Simulation summary

crystal & symmetry & case & functional & result \\
\hline
hexagonal Hf3Pb & #194 & - & LDA & electronic DOS in a window of about ±0.4 eV centered on the Fermi energy 0.859 states/eV per atom \\
trigonal Hf3STe5 & #156 & Se_Te (site 5 of 5), 1/20 substitution & HSE06+D3(BJ) & electronic DOS in a window of about ±0.4 eV centered on the Fermi energy 0.123 states/eV per atom \\
cubic FeSi & #221 & - & HISS & electronic DOS in a window of about ±0.4 eV centered on the Fermi energy 0.046 states/eV per atom \\
Ti16FeCo15 & Fm-3m & - & r2SCAN+rVV10 & electronic DOS in a window of about ±0.4 eV centered on the Fermi energy 0.599 states/eV per atom; DOS spin polarization near EF 62.45 %; largest atomic spin magnetic moment 1.428 μ_B \\
triclinic Au4InSi & #2 & V_Au^{×} (site 4 of 4), cell size N_atoms = 36 & HSE03 & electronic DOS in a window of about ±0.4 eV centered on the Fermi energy 0.279 states/eV per atom \\
hexagonal PtSc6Se2 & #189 & - & r2SCAN & electronic DOS in a window of about ±0.4 eV centered on the Fermi energy 0.985 states/eV per atom \\
MgSc4C2S & P-6m2 & neutral S vacancy, 32-atom cell & HSE12 & electronic DOS in a window of about ±0.4 eV centered on the Fermi energy 0.350 states/eV per atom \\
orthorhombic CoRh3Sc2Sn2 & #69 & - & HSE06 & electronic DOS in a window of about ±0.4 eV centered on the Fermi energy 0.416 states/eV per atom; Voigt–Reuss–Hill shear modulus 67.88 GPa; Young's modulus E in the Hill approximation 179.1 GPa; enthalpy of mixing ΔH_mix from the P4/mmm end members ScCo2Sn and ScRh2Sn 87.39 meV/atom; Poisson's ratio (Hill) 0.319; vL (polycrystal) 5.322 km/s \\